DFT results

crystal & space group & case & functional & remark & result \\
\hline
AlCu3Ni & R3m & - & DFT-r2SCAN & doubtful: it includes the strain energy of another functional's geometry & ΔH_f 0.00 eV atom⁻¹ \\
Pb2MgS2Se & P3m1 & neutral missing S atom (next to 3 Mg and 3 Pb), supercell size: 24 atoms, reference: pure elements & DFT-r2SCAN & - & formation energy 2.98 eV \\
ordered Mg0.8Zn0.2Ag & - & (110) film, approximately 9 Å thick & DFT-PBEsol & - & work function 4.15 eV \\
Rh5Sc6Ge & Immm & - & DFT-r2SCAN & - & electronic density of states near the Fermi level (within about 0.4 eV) 0.450 states/eV per atom \\